First-principles data

## SiH on Ru(10$\bar{1}$1)
optB88-vdW//rev-vdW-DF2 results
remark: the same calculation in rev-vdW-DF2 missed its lab check
E$_{f}$ (vs. SiH$_{4}$(g), H$_{2}$(g)): -2.24 eV

## Ti(NH$_{3}$)Cl$_{3}$ adsorbed on the N/Ti-terminated TiN(100) surface
optB88-vdW//rev-vdW-DF2 results
remark: the same calculation in rev-vdW-DF2 missed its lab check
E$_{form}$ using solid Ti and HCl, NH$_{3}$ and H$_{2}$ gases as references: -7.52 eV

## Rh(cod)Cp adsorbed on Rh(111) precovered with 1.3 (Cp) per nm², 1.57 nm² cell, cod: 1,5-cyclooctadiene
RPBE//rev-vdW-DF2 results
remark: the same calculation in rev-vdW-DF2 missed its lab check on clean surfaces
formation energy (against Rh(cod)Cp(g)): 0.66 eV
coverage-induced change in adsorption energy from the clean surface (positive if weaker): 0.47 eV

## SiH2N(C(CH3)(NCH(CH3)2))(CH(CH3)2) adsorbed on Ni-terminated δ-Ni2Si(100) (axes b < a < c)
RPBE//rev-vdW-DF2 results
remark: the same calculation in rev-vdW-DF2 missed its lab check
formation energy relative to CH$_{4}$(g), NH$_{3}$(g), SiH$_{4}$(g) and H$_{2}$(g): 7.40 eV

## CH$_{2}$C(O)CHC(O)CHO on Cu(111)
optB88-vdW//rev-vdW-DF2 results
remark: the same calculation in rev-vdW-DF2 missed its lab check; some starts fell apart, so it may be short-lived
formation energy relative to CH$_{4}$(g), H$_{2}$O(g) and H$_{2}$(g): 7.29 eV

## CN adsorbed on Al-terminated θ-CuAl2(001)
rev-vdW-DF2 results
remark: this method missed its lab check; the surface itself rearranges
formation energy relative to CH$_{4}$(g), NH$_{3}$(g) and H$_{2}$(g): 2.12 eV

## Cl_O in low-density a-InGaZnO$_{4}$ (5.53 g/cm³), mean over sites, Fermi level at the conduction band minimum, against ½Cl2 and ½O2
HISS results
remark: a learned potential made the glass; not checked against measurements
defect formation energy E^f[X^q] for q = +1: 2.03 eV

## Mo$_{2}$N(001) slab (β phase, Mo/N termination) with MoO$_{2}$(NH)Br$_{2}$ adsorbed
optB88-vdW//rev-vdW-DF2 results
remark: the same calculation in rev-vdW-DF2 missed its lab check; some starts fell apart, so it may be short-lived
formation energy E$_{f}$ with respect to solid molybdenum and gaseous HBr, NH$_{3}$, H$_{2}$O and H$_{2}$: -6.06 eV

## AlH(CH$_{3}$)$_{2}$Cl adsorbed on the Al/Ni-terminated NiAl(110) surface
RPBE//rev-vdW-DF2 results
remark: the same calculation in rev-vdW-DF2 missed its lab check; some starts fell apart, so it may be short-lived
E$_{form}$ using solid Al and CH$_{4}$, HCl and H$_{2}$ gases as references: 0.31 eV

## Al(CH$_{3}$)$_{3}$I on Mo(110)
r2SCAN+rVV10//rev-vdW-DF2 results
remark: the same calculation in rev-vdW-DF2 missed its lab check; an adsorbate has partly split; a pose with a barely broken bond is lower; some starts fell apart, so it may be short-lived
E$_{form}$ using solid Al and CH$_{4}$, HI and H$_{2}$ gases as references: -1.48 eV

## interstitial N$_{2}$ molecule in Ga$_{2}$O$_{3}$ (amorphous), mean over sites beside voids, Fermi level at the conduction band minimum, against N2 gas
HSE06 (relaxed in HSE06) results
remark: a learned potential made the glass; not checked against measurements; without dispersion
defect formation energy E^f[X^q] for q = 0: 1.13 eV

## Ti(N(CH3)2)2Cp adsorbed on Si-terminated C49-TiSi2(021) (axes a < c < b)
RPBE//rev-vdW-DF2 results
remark: the same calculation in rev-vdW-DF2 missed its lab check; some starts fell apart, so it may be short-lived
E$_{form}$ using solid Ti and CH$_{4}$, NH$_{3}$ and H$_{2}$ gases as references: 9.80 eV

## Pt(acac) adsorbed on Si-terminated PtSi(011) (axes b < a < c), acac: acetylacetonate
rev-vdW-DF2 results
remark: this method missed its lab check
E$_{form}$ using solid Pt and CH$_{4}$, H$_{2}$O and H$_{2}$ gases as references: 3.45 eV

## amorphous indium zinc oxide (1:1 In:Zn) with one O replaced by N, at an O site originally bonded to Zn at 1.96 Å, In at 2.02 Å, In at 2.14 Å, Fermi level at the conduction band minimum, against ½N2 and ½O2
hybrid DFT (HSE06) results
remark: a learned potential made the glass; not checked against measurements, and a related check on crystals missed; one site in one model
defect formation energy E^f[X^q] for q = +1: 5.05 eV
defect formation energy E^f[X^q] for q = -1: 4.44 eV

## CH$_{2}$CNCH$_{2}$* on Al-terminated RuAl(100)
RPBE//rev-vdW-DF2 results
remark: the same calculation in rev-vdW-DF2 missed its lab check
formation energy relative to CH$_{4}$(g), NH$_{3}$(g) and H$_{2}$(g): 4.20 eV

## Al(C2H5)3F adsorbed on Al/Rh-terminated RhAl(110)
rev-vdW-DF2 results
remark: this method missed its lab check; a bond is so stretched that an adsorbate may be little more than its pieces
E$_{form}$ using solid Al and CH$_{4}$, HF and H$_{2}$ gases as references: 1.32 eV

## near-interfacial H_i defect in an a-HfO$_{2}$/a-SiO$_{2}$ stack, 0.8 Å into the amorphous SiO2 from interface 1, bonded to 1 O at charge +1, bonded to 1 Hf at charge -1, Fermi level at the VBM of amorphous HfO2, against H2 molecules
DFT (r2SCAN) results
remark: one site in one model; not checked against measurements
E^f (q = +1): -2.18 eV

## adsorbed CHCHCHCHCHC on the Ru/Si-terminated (110) surface of CsCl-type RuSi
optB88-vdW//rev-vdW-DF2 results
remark: the same calculation in rev-vdW-DF2 missed its lab check
E$_{f}$ (vs. CH$_{4}$(g), H$_{2}$(g)): 7.24 eV

## missing N atom near the interface of a Si$_{3}$N$_{4}$ film on Si(001), 0.2 Å into the amorphous Si3N4 from interface 2, at a site bonded to 3 Si, Fermi level at the VBM of Si, against N2 molecules
DFT (r2SCAN) results
remark: one site in one model; a nearby site is lower; a lower state of another sort isn't counted; not checked against measurements
E^f (q = +1): 2.53 eV

## AlHCl* on Al-terminated Al$_{3}$Ti(110)
RPBE//rev-vdW-DF2 results
remark: the same calculation in rev-vdW-DF2 missed its lab check
energy of formation from Al(s) and HCl(g): -1.54 eV

## single F-for-O substitution in an amorphous oxide with cation composition In:Ga:Zn = 3:2:1, at an O site originally bonded to Ga at 2.00 Å, In at 2.15 Å, In at 2.17 Å, In at 2.23 Å, Fermi level at the conduction band minimum, against ½F2 and ½O2
DD-PBE0 results
remark: a learned potential made the glass; not checked against measurements; one site in one model; includes a lasting rearrangement of the glass
defect formation energy E^f[X^q] for q = -1: -0.10 eV

## Co(CH3CH(CH2)CH3)Cl adsorbed on Al/Co-terminated CoAl(110)
rev-vdW-DF2 results
remark: this method missed its lab check; the program warned about an electronic state
E$_{form}$ using solid Co and CH$_{4}$, HCl and H$_{2}$ gases as references: 1.79 eV

## missing N atom near the interface of a Si$_{4}$O$_{5}$N$_{2}$ film on Si(001), 4.1 Å into the amorphous Si4O5N2 from interface 1, at a site bonded to 3 Si, Fermi level at the VBM of Si, against N2 molecules
DFT (r2SCAN) results
remark: one site in one model; the defect moves or rebonds away from this site; includes a wider rearrangement of the stack; not checked against measurements
E^f (q = +1): 4.25 eV

## SiClN(CH3)2 adsorbed on Si-terminated tetragonal MoSi2(112)
RPBE//rev-vdW-DF2 results
remark: the same calculation in rev-vdW-DF2 missed its lab check
formation energy with respect to gaseous CH$_{4}$, NH$_{3}$, SiH$_{4}$, HCl and H$_{2}$: 1.14 eV

## SiClOC(CH$_{3}$)(CHC(CH$_{3}$)(O))/IrSi(011) (Si-terminated, cell axes b < a < c)
RPBE//rev-vdW-DF2 results
remark: the same calculation in rev-vdW-DF2 missed its lab check
formation energy with respect to gaseous CH$_{4}$, H$_{2}$O, SiH$_{4}$, HCl and H$_{2}$: 3.67 eV

## AlHI adsorbed on the Al/Sc-terminated Al$_{3}$Sc(111) surface
RPBE//rev-vdW-DF2 results
remark: the same calculation in rev-vdW-DF2 missed its lab check
energy of formation from Al(s) and HI(g): -1.53 eV

## F interstitial in amorphous In-Ga-Zn-O (In:Ga:Zn = 5:1:3), at a site where it rests at charge -1 as a fluoride ion, with F bonded to In at 2.23 Å, Zn at 2.24 Å, In at 2.26 Å, Fermi level at the conduction band minimum, against ½F2
DD-PBE0 results
remark: a learned potential made the glass; not checked against measurements; one site in one model
defect formation energy E^f[X^q] for q = -1: -3.19 eV

## (N$_{2}$)_i in amorphous In–Ga–Zn–O (In:Ga:Zn = 2:3:1), at a site beside a void where it rests at charge 0 as an N2 molecule, with N bonded to Zn at 2.23 Å, and N bonded to no metal, Fermi level at the conduction band minimum, against N2 gas
hybrid DFT (HSE06) results
remark: a learned potential made the glass; not checked against measurements; without dispersion; one site in one model
defect formation energy E^f[X^q] for q = 0: 2.31 eV

## atomic O adsorbed on Co/Si-terminated CoSi(100) precovered with 15.4 Si per nm², 1.17 nm² cell
RPBE//rev-vdW-DF2 results
remark: the same calculation in rev-vdW-DF2 missed its lab check on clean surfaces
E$_{f}$ (vs. H$_{2}$O(g), H$_{2}$(g)): -1.09 eV
coverage-induced change in adsorption energy from the clean surface (positive if weaker): -1.05 eV

## Ta(N(CH3)2)2(NH) adsorbed on N-terminated ε-TaN(10-11)
rev-vdW-DF2 results
remark: this method missed its lab check
E$_{form}$ using solid Ta and CH$_{4}$, NH$_{3}$ and H$_{2}$ gases as references: -0.96 eV

## Co(cyclo[CCHCHCHCH])(CO)2 adsorbed on Si-terminated CoSi2(111)
rev-vdW-DF2 results
remark: this method missed its lab check; some starts fell apart, so it may be short-lived
E$_{form}$ using solid Co and CH$_{4}$, H$_{2}$O and H$_{2}$ gases as references: 8.76 eV

## RhCl adsorbate on Si-terminated RhSi(011) with the MnP structure (lattice axes b < a < c)
optB88-vdW//rev-vdW-DF2 results
remark: the same calculation in rev-vdW-DF2 missed its lab check; some starts fell apart, so it may be short-lived
formation energy, ΔE$_{form}$, using solid Rh, HCl gas and H$_{2}$ gas as references: -0.81 eV